Computed values

* La1 P2 Sc1 (R3̄m), (112̄0) slab, 11.9 Å thin film: WC work function Φ 3.63 eV
* Co4 Ga3 Zn1 (P4/mmm), neutral Ga antisite on the Co site (next to 4 Ga and 4 Zn), 32-atom supercell: GGA-PBEsol density of electronic states g(E) within roughly 0.4 eV on either side of the Fermi level 0.574 states/eV per atom, spin polarization ratio near the Fermi energy 2.01 %, max. atomic spin moment ms 0.239 μB
* FeZn3 (I4/mmm): HSE12s calculated band gap 0.00 eV
* Al2 Cu4 Ti3 (P3̄m1): SevenNet-l3i5 (machine-learned potential) C44 33.20 GPa, isotropic Poisson ratio (VRH) 0.374, polycrystalline longitudinal sound velocity 5.472 km/s, transverse wave speed cT in a polycrystalline solid 2.457 km/s, Debye temperature from elastic wave velocities 342.4 K
* double perovskite La₂ZnTiO₆, O-site Cl (site 3 of 3), on 1 of 24 sublattice sites: r²SCAN+rVV10 total spin moment ms of the cell 1 μB, max. atomic spin moment ms 0.596 μB
* Ca1 H1 P1 Zn1 (R3̄m), (112̄0) slab, 8.0 Å thin film: GGA-PBEsol ionization potential (IP) 4.05 eV
* D03 Fe₃Al, Al-site Mo, on 1 of 8 sublattice sites: revTPSS (remark: doubtful: it includes the strain energy of another functional's geometry) substitution energy E_sub 0.88 eV
* Al3 Hf3 Ir1 Si2 (P6̄2m), (101̄0) slab, 22.7 Å thin film: optB88-vdW (remark: doubtful: it includes the strain energy of another functional's geometry) E_surf 1.53 J m⁻²
* As4 Ca2 Ni3 (P4mm), As-site Pb (5-fold site), on 1 of 16 sublattice sites: SCAN+rVV10 (remark: doubtful: it includes the strain energy of another functional's geometry) substitution energy E_sub 1.31 eV
* LaAuO (P4/nmm), (101) surface, 3.5 Å film: HSE12s calculated lowest direct band-gap energy E_dir 2.099 eV
* AuPS2 (Pm), sheet, 3 layers: HSE06+D3 calculated band gap 1.27 eV
* Ca2 Ir3 V1 (P6₃/mmc), (101̄0) slab, 4.7 Å thin film: GGA-PBEsol work function Φ 3.08 eV
* 1T-HfSe2 (P-3m1), Ru substituting for Hf, 11.1% Ru: r²SCAN+rVV10 (remark: doubtful: the moment doesn't fit the electron count, so bands are partly filled on this k-mesh) total spin moment ms of the cell 1.854 μB, max. atomic spin moment ms 1.190 μB
* YNiAu (P21/c), (001) surface, 10.3 Å film: r²SCAN E_surf 1.49 J m⁻²
* As2 Ga2 In3 Sb3 (R3m), (112̄0) slab, 4.4 Å thin film: DFT-LDA ionization potential (IP) 5.09 eV
* ZrSnS2Se2 (P-3m1), Al substituting for Sn, 1 in 4: r²SCAN+rVV10 (remark: doubtful: it includes the strain energy of another functional's geometry) substitution energy E_sub -0.68 eV
* Au1 Ge1 Hf4 N2 (P6̄m2), neutral Au vacancy defect, pure-element reservoirs, 32-atom supercell: r²SCAN E_f 2.44 eV
* Ag1 Ba2 O4 (I4/mmm), (001) slab, 12.9 Å thin film: r²SCAN work function Φ 3.52 eV
* Cu7 Ga1 Si2 (I4/mmm), (100) slab, 4.0 Å thin film: r²SCAN (remark: doubtful) work function Φ 4.61 eV
* Ge1 Ni1 Si1 Zr2 (C2/m): BEEF-vdW (remark: doubtful: it includes the strain energy of another functional's geometry) formation enthalpy -0.85 eV/atom
* Cu2 Pd1 Sc8 (C2/m): GGA-PBEsol softest optical mode frequency at q = 0 (negative if unstable) 58.18 1/cm
* La1 O2 (Immm): r²SCAN volume per atom 16.5 A^3/atom
* N3 Ti2 Zr1 (P3̄m1), N-site P (site 4 of 4), on 1 of 24 sublattice sites: GGA-PBEsol density of electronic states g(E) within roughly 0.4 eV on either side of the Fermi level 0.383 states/eV per atom
* In3 Zr5 (P6₃/mcm), neutral Zr self-interstitial, supercell of 32 atoms, under zirconium-rich conditions: r²SCAN E_f 1.43 eV
* Al3 Ni1 Ta2 (P6₃/mmc), (101̄0) slab, 4.4 Å thin film: GGA-PBEsol work function Φ 4.28 eV
* Hf1 S4 Sn1 (C2/c), 2D form, 1-layer: r²SCAN+rVV10 electron affinity χ 5.60 eV
* Ba1 F6 V2 (P3̄1m), neutral F vacancy defect, 27-atom supercell: r²SCAN (remark: not the ground state) calculated largest spacing between adjacent energy levels near the Fermi level 1.084 eV, calculated HOMO-LUMO energy gap ΔEHL 1.084 eV
* MgAg2SiTeS3 (Cm): HSE (remark: doubtful: it includes the strain energy of another functional's geometry) formation enthalpy -0.63 eV/atom
* TbIr2B2 (Fddd), (100) surface, 4.4 Å film: GGA-PBEsol work function Φ 4.34 eV
* In2TeSe (R-3m), neutral Te vacancy, 28-atom cell: HSE density of electronic states g(E) within roughly 0.4 eV on either side of the Fermi level 0.266 states/eV per atom
* Al4 Ga1 Sb5 (I4̄m2), (100) slab, 8.7 Å thin film: TASK ionization potential (IP) 5.06 eV
* Ge5 Si1 Zr6 (C2): PET-OMAD-S (machine-learned potential) Hill-averaged shear modulus GH 72.70 GPa, E_VRH 182.8 GPa, highest Γ-point phonon frequency of the simulation cell 337.6 1/cm, mixing energy relative to ZrSi and ZrGe in the Cmcm structure 3.512 meV/atom, isotropic Poisson ratio (VRH) 0.258, polycrystalline longitudinal sound velocity 5.577 km/s